r²SCAN, for the best-conducting or the mean polarisation run on RuBr2F (Immm) finished: interband onset energy (interband ε₂ = 1, best-conducting or average polarisation) = 2.22 eV, Epl of the lowest plasmon mode (best-conducting or average polarization) = 1.18 eV
HSE06 run on Rb2ThO3 (C2/m) finished: computed smallest direct band-gap energy Eg,dir = 4.80 eV, theoretical density = 6.16 g/cm^3, energy relative to competing phases = -72 meV/atom; vs measured: Rb2ThO3 (rhombohedral): density 6.2 g/cm³ (experimental density)
G₀W₀@r²SCAN (with r²SCAN's spin-orbit coupling added) run on NaSrBiF6 (P3) finished: computed lowest direct energy gap at the G0W0 level including spin–orbit interaction = 7.56 eV, computed minimum direct gap minus fundamental gap from G0W0 with spin-orbit coupling = 0.48 eV
r²SCAN+U run on Li2MnF5 (C2/m) finished: formation energy per atom = -2.97 eV atom⁻¹
r²SCAN, averaged at 300 K run on wurtz-stannite Cu2CdSiSe4 finished: average effective mass of holes = 0.83 m₀
r²SCAN run on LaZn3P3 (P63/mmc) finished: V/N = 20.5 Å³/atom
r²SCAN+rVV10 run on Rb2AtI6Br (P1) finished: low-frequency dielectric constant = 11.7
r²SCAN, of the electrons alone, at long wavelengths run on Na4Sb(PO4)3 (R32) finished: optical anisotropy Δn = 0.016, index of refraction = 1.583
HSE06 run on BiScO4 (I41md) finished: computed smallest direct band-gap energy Eg,dir = 1.36 eV
r²SCAN run on Ir3Pd3Pt4H2 (R-3m) finished: width of the energy window where the principal components of Re ε differ in sign = 0.00 eV, metric chroma (C*) = 3, lightness in CIE L*a*b* colour space = 89, a* (CIE 1976 L*a*b*) = 1, b* = 3, plasma energy (minimum over polarisation directions) = 4.29 eV
HSE06 run on ZrSn(BO3)2 (R-3) finished: computed smallest direct band-gap energy Eg,dir = 4.59 eV
r²SCAN run on Cs2K7O3I3 (P4/mmm) finished: high-frequency dielectric constant ε∞ = 3.05